| Compound | Symmetry | Case | Functional | Remark | Result |
|---|---|---|---|---|---|
| trigonal WMoSe₃S | P-3m1 | (0001)-oriented surface | r2SCAN+rVV10 | about 0.8 eV less on a face of like energy | ionization potential (semilocal DFT) 5.35 eV; depth of the conduction band minimum below the vacuum level in semilocal DFT 4.76 eV |
| orthorhombic MgAl₂SiP₄ | Pmn2₁ | (010)-oriented surface, against: water | r2SCAN+rVV10 | about 0.3 eV less on a face of like energy | ionization potential (semilocal DFT) 5.75 eV; depth of the conduction band minimum below the vacuum level in semilocal DFT 3.77 eV |
| monoclinic TlCl₃ | C2/m | (001)-oriented surface | r2SCAN+rVV10 | - | ionization potential (semilocal DFT) 8.37 eV; depth of the conduction band minimum below the vacuum level in semilocal DFT 5.83 eV |
| trigonal Sr₂(CN₂)F₂ | P-3m1 | (0001)-oriented surface | r2SCAN+rVV10 | - | ionization potential (semilocal DFT) 5.33 eV; depth of the conduction band minimum below the vacuum level in semilocal DFT 1.30 eV |
| TaReO6 | P4/n | (001) surface | r2SCAN+rVV10 | - | ionization potential (semilocal DFT) 7.77 eV; depth of the conduction band minimum below the vacuum level in semilocal DFT 6.49 eV |
| Li6PbZnF12 | R-3 | (01-12) surface | r2SCAN+rVV10 | - | ionization potential (semilocal DFT) 7.88 eV; depth of the conduction band minimum below the vacuum level in semilocal DFT 5.15 eV |
| tetragonal BiAlSnO₆ | P4₂nm | (110)-oriented surface | r2SCAN+rVV10 | - | ionization potential (semilocal DFT) 7.95 eV; depth of the conduction band minimum below the vacuum level in semilocal DFT 7.00 eV |
| orthorhombic CuV₂O₆ | Cmce | (100)-oriented surface | r2SCAN+rVV10 | - | ionization potential (semilocal DFT) 8.31 eV; depth of the conduction band minimum below the vacuum level in semilocal DFT 7.32 eV |
| tetragonal PbF₃ | P4₂/mcm | (102)-oriented surface | r2SCAN+rVV10 | - | ionization potential (semilocal DFT) 8.52 eV; depth of the conduction band minimum below the vacuum level in semilocal DFT 5.90 eV |
| orthorhombic Na₂LiTlP₂O₇ | C222₁ | (001)-oriented surface | r2SCAN+rVV10 | - | ionization potential (semilocal DFT) 5.53 eV; depth of the conduction band minimum below the vacuum level in semilocal DFT 0.99 eV |
| monoclinic Hg(HF)(OH)F | P2₁ | (001)-oriented surface | r2SCAN+rVV10 | - | ionization potential (semilocal DFT) 7.08 eV; depth of the conduction band minimum below the vacuum level in semilocal DFT 4.89 eV |
| half-Heusler ZrPtSn | - | (110)-oriented surface, atoms: as cut, against: TiO2 | r2SCAN+rVV10 | - | ionization potential (semilocal DFT) 4.79 eV; depth of the conduction band minimum below the vacuum level in semilocal DFT 3.67 eV |
| monoclinic LiCd₅InS₇ | Pm | (001)-oriented surface, against: water | r2SCAN+rVV10 | from the mean of two unlike faces | ionization potential (semilocal DFT) 6.86 eV; depth of the conduction band minimum below the vacuum level in semilocal DFT 5.25 eV |
| monoclinic Nd₂GaAlO₆ | P2₁/c | (010)-oriented surface, against: GaN | DFT (r2SCAN) | about 0.5 eV less on a face of like energy; 4f levels left out | ionization potential (semilocal DFT) 6.93 eV; depth of the conduction band minimum below the vacuum level in semilocal DFT 1.72 eV |
| NaYS4 | P4/nbm | (001) surface, against: TiO2 | r2SCAN+rVV10 | - | ionization potential (semilocal DFT) 2.18 eV; depth of the conduction band minimum below the vacuum level in semilocal DFT 0.93 eV |
| triclinic BiSb₃O₄(AsO₄)₄ | P1 | (100)-oriented surface, atoms: as cut | r2SCAN+rVV10 | - | ionization potential (semilocal DFT) 7.71 eV; depth of the conduction band minimum below the vacuum level in semilocal DFT 5.54 eV |
| monoclinic SrBi₄ZnO₁₂ | P2₁/m | (001)-oriented surface, atoms: as cut | r2SCAN+rVV10 | - | ionization potential (semilocal DFT) 7.39 eV; depth of the conduction band minimum below the vacuum level in semilocal DFT 6.10 eV |
| monoclinic SbO(AsO₄) | P2₁/c | (110)-oriented surface, atoms: as cut | r2SCAN+rVV10 | - | ionization potential (semilocal DFT) 8.15 eV; depth of the conduction band minimum below the vacuum level in semilocal DFT 5.72 eV |
| monoclinic Tl₃Sc(AsO₄)₄ | C2/m | (11-4)-oriented surface | r2SCAN+rVV10 | - | ionization potential (semilocal DFT) 7.91 eV; depth of the conduction band minimum below the vacuum level in semilocal DFT 6.28 eV |
| orthorhombic antiperovskite Ba₃SiO | - | (100)-oriented surface | r2SCAN+rVV10 | - | ionization potential (semilocal DFT) 1.78 eV; depth of the conduction band minimum below the vacuum level in semilocal DFT 1.36 eV |
| orthorhombic K₅SbSe₄ | Cmc2₁ | (130)-oriented surface | r2SCAN+rVV10 | a learned potential puts a cut that couldn't be used 0.07 J/m² lower | ionization potential (semilocal DFT) 3.65 eV; depth of the conduction band minimum below the vacuum level in semilocal DFT 2.31 eV |
| KNa3Ba2O4 | P21/m | (001) surface | r2SCAN+rVV10 | - | ionization potential (semilocal DFT) 1.98 eV; depth of the conduction band minimum below the vacuum level in semilocal DFT -1.12 eV |
| tetragonal RbBa₂O(PO₄) | I4/mcm | (112)-oriented surface | DFT (r2SCAN) | about 0.4 eV more on a face of like energy | ionization potential (semilocal DFT) 2.27 eV; depth of the conduction band minimum below the vacuum level in semilocal DFT -1.09 eV |
| trigonal LiMgGeS₃ | P-31m | (0001)-oriented surface, atoms: as cut, against: water | r2SCAN+rVV10 | - | ionization potential (semilocal DFT) 3.13 eV; depth of the conduction band minimum below the vacuum level in semilocal DFT 0.51 eV; driving force for photocatalytic hydrogen evolution at pH 7 (semilocal DFT) 3.51 eV; semilocal DFT driving force for water oxidation at pH 7 -2.13 eV; lower of the HER and OER driving forces at pH 7 without a hybrid functional -2.13 eV |